1. regular Si-N bond near the interface of Si2N2O on Si(001), 2.2 Å into the amorphous Si2N2O from interface 1, total charge 0, reaction: Si-N + H2 → Si-H + H-N: r2SCAN (remark: one path at one site in one model; only H's modes are counted, with one too many at the saddle; not checked against measurements) zero-point correction to the forward barrier (with hydrogen) 0.057 eV, zero-point correction to the forward barrier (with deuterium) 0.040 eV, zero-point correction to the reverse barrier (with hydrogen) -0.103 eV, zero-point correction to the reverse barrier (with deuterium) -0.073 eV, zero-point correction to the reaction energy (with hydrogen) 0.160 eV, zero-point correction to the reaction energy (with deuterium) 0.113 eV
2. threefold-coordinated Si atom (O_3≡Si•) near the interface of SiO2 on Si(001) (model 3), 3.6 Å into the amorphous SiO2 from interface 2, total charge 0, reaction: Si• + H2O → Si-OH + H: r2SCAN (remark: one path at one site in one model; the released atom ends up bonded, not free; only H's modes are counted; not checked against measurements) zero-point correction to the forward barrier (with hydrogen) -0.189 eV, zero-point correction to the forward barrier (with deuterium) -0.134 eV, zero-point correction to the reverse barrier (with hydrogen) -0.103 eV, zero-point correction to the reverse barrier (with deuterium) -0.073 eV, zero-point correction to the reaction energy (with hydrogen) -0.086 eV, zero-point correction to the reaction energy (with deuterium) -0.061 eV
3. O vacancy near the amorphous SiO2/amorphous InGaZnO4 interface (model 2), 0.5 Å into the amorphous SiO2 from interface 2, total charge +1, reaction: H in the O vacancy → the vacancy + H on a nearby anion: r2SCAN (remark: one path at one site in one model; the products have a lower arrangement; the end differs between HSE06 and r2SCAN; only H's modes are counted, with one too many at the saddle; not checked against measurements) zero-point correction to the forward barrier (with hydrogen) -0.027 eV, zero-point correction to the forward barrier (with deuterium) -0.019 eV, zero-point correction to the reverse barrier (with hydrogen) -0.090 eV, zero-point correction to the reverse barrier (with deuterium) -0.064 eV, zero-point correction to the reaction energy (with hydrogen) 0.063 eV, zero-point correction to the reaction energy (with deuterium) 0.045 eV
4. a C dangling bond (backed by three Si) near the interface of SiO2 on the polar faces of 4H-SiC (model 3), 0.8 Å into the 4H-SiC from interface 2, the C face, (000-1), of 4H-SiC against SiO2, total charge 0, reaction: C• + H2 → C-H + H: r2SCAN (remark: one path at one site in one model; only H's modes are counted; the same calculation in HSE06 missed its lab check) zero-point correction to the forward barrier (with hydrogen) -0.108 eV, zero-point correction to the forward barrier (with deuterium) -0.076 eV, zero-point correction to the reverse barrier (with hydrogen) -0.063 eV, zero-point correction to the reverse barrier (with deuterium) -0.045 eV, zero-point correction to the reaction energy (with hydrogen) -0.045 eV, zero-point correction to the reaction energy (with deuterium) -0.032 eV
5. host-network oxygen near the interface of a-In3GaZn2O8 covered by a-Al2O3, 2.8 Å into the amorphous In3GaZn2O8 from interface 2, total charge +1, reaction: O-H → H on another O, sought towards the channel's middle: r2SCAN (remark: one path at one site in one model; only H's modes are counted; not checked against measurements) zero-point correction to the forward barrier (with hydrogen) -0.136 eV, zero-point correction to the forward barrier (with deuterium) -0.096 eV, zero-point correction to the reverse barrier (with hydrogen) -0.138 eV, zero-point correction to the reverse barrier (with deuterium) -0.098 eV, zero-point correction to the reaction energy (with hydrogen) 0.002 eV, zero-point correction to the reaction energy (with deuterium) 0.001 eV
6. interfacial Ge dangling bond (Si₂Ge back-bonds) at SiO2 on unstrained Si0.25Ge0.75(001), 1.4 Å into the Si0.25Ge0.75 from interface 1, total charge 0, reaction: Ge• + H2 → Ge-H + H: r2SCAN (remark: one path at one site in one model; the released atom ends up bonded, not free; only H's modes are counted; the same calculation in HSE06 missed its lab check) zero-point correction to the forward barrier (with hydrogen) -0.148 eV, zero-point correction to the forward barrier (with deuterium) -0.105 eV, zero-point correction to the reverse barrier (with hydrogen) -0.187 eV, zero-point correction to the reverse barrier (with deuterium) -0.132 eV, zero-point correction to the reaction energy (with hydrogen) 0.039 eV, zero-point correction to the reaction energy (with deuterium) 0.027 eV
7. a Si dangling bond (backed by two Ge and one Si) near the interface of HfO2/SiO2 on Si0.75Ge0.25(001) strained to Si, 0.6 Å into the Si0.75Ge0.25 from interface 4, the lower (001) face of Si0.75Ge0.25 against SiO2, total charge 0, reaction: Si• + H2 → Si-H + H: r2SCAN (remark: one path at one site in one model; the released atom ends up bonded, not free; an end point may not be fully relaxed; the path dips below its end; only H's modes are counted; the same calculation in HSE06 missed its lab check) zero-point correction to the forward barrier (with hydrogen) -0.153 eV, zero-point correction to the forward barrier (with deuterium) -0.108 eV, zero-point correction to the reverse barrier (with hydrogen) -0.136 eV, zero-point correction to the reverse barrier (with deuterium) -0.096 eV, zero-point correction to the reaction energy (with hydrogen) -0.017 eV, zero-point correction to the reaction energy (with deuterium) -0.012 eV
8. interfacial Ge dangling bond (Si₂Ge back-bonds) at SiO2 on unstrained Si0.75Ge0.25(001), 0.9 Å into the Si0.75Ge0.25 from interface 1, total charge +1, reaction: Ge-H + H in a bond of the channel → bare Ge + H2: r2SCAN (remark: one path at one site in one model; only H's modes are counted; the same calculation in HSE06 missed its lab check) zero-point correction to the forward barrier (with hydrogen) -0.133 eV, zero-point correction to the forward barrier (with deuterium) -0.094 eV, zero-point correction to the reverse barrier (with hydrogen) -0.101 eV, zero-point correction to the reverse barrier (with deuterium) -0.071 eV, zero-point correction to the reaction energy (with hydrogen) -0.032 eV, zero-point correction to the reaction energy (with deuterium) -0.023 eV
9. host-network oxygen near the interface of a-In3GaZn2O8 covered by a-HfO2, 3.4 Å into the amorphous HfO2 from interface 2, total charge +1, reaction: O-H → H on another O, sought towards the channel's middle: r2SCAN (remark: one path at one site in one model; the products have a lower arrangement; only H's modes are counted; not checked against measurements) zero-point correction to the forward barrier (with hydrogen) -0.141 eV, zero-point correction to the forward barrier (with deuterium) -0.100 eV, zero-point correction to the reverse barrier (with hydrogen) -0.130 eV, zero-point correction to the reverse barrier (with deuterium) -0.092 eV, zero-point correction to the reaction energy (with hydrogen) -0.011 eV, zero-point correction to the reaction energy (with deuterium) -0.008 eV
10. regular O atom near the interface of amorphous Al2O3 on β-Ga2O3(-201), 2.6 Å into the amorphous Al2O3 from interface 2, total charge +1, reaction: O-H → H on another O, sought towards the channel's middle: r2SCAN (remark: one path at one site in one model; the products have a lower arrangement; only H's modes are counted, with one too many at the saddle; not checked against measurements) zero-point correction to the forward barrier (with hydrogen) -0.032 eV, zero-point correction to the forward barrier (with deuterium) -0.022 eV, zero-point correction to the reverse barrier (with hydrogen) -0.033 eV, zero-point correction to the reverse barrier (with deuterium) -0.023 eV, zero-point correction to the reaction energy (with hydrogen) 0.001 eV, zero-point correction to the reaction energy (with deuterium) 0.001 eV
11. vacant O site near the interface of the HfO2/SiO2 stack on the (001) face of Si, 4.5 Å into the amorphous HfO2 from interface 2, the first interface of SiO2 with HfO2, total charge +1, reaction: H in the O vacancy → the vacancy + H on a nearby anion: r2SCAN (remark: one path at one site in one model; only H's modes are counted; not checked against measurements) zero-point correction to the forward barrier (with hydrogen) -0.082 eV, zero-point correction to the forward barrier (with deuterium) -0.058 eV, zero-point correction to the reverse barrier (with hydrogen) -0.153 eV, zero-point correction to the reverse barrier (with deuterium) -0.109 eV, zero-point correction to the reaction energy (with hydrogen) 0.072 eV, zero-point correction to the reaction energy (with deuterium) 0.051 eV
12. Ga3≡N• dangling bond near the SiO2/polar GaN interfaces, 0.8 Å into the GaN from interface 2, the N face, (000-1), of GaN against SiO2, total charge 0, reaction: N-H → bare N + H on a nearby anion: r2SCAN (remark: one path at one site in one model; only H's modes are counted, with one too many at the saddle; not checked against measurements) zero-point correction to the forward barrier (with hydrogen) -0.140 eV, zero-point correction to the forward barrier (with deuterium) -0.099 eV, zero-point correction to the reverse barrier (with hydrogen) -0.121 eV, zero-point correction to the reverse barrier (with deuterium) -0.086 eV, zero-point correction to the reaction energy (with hydrogen) -0.019 eV, zero-point correction to the reaction energy (with deuterium) -0.013 eV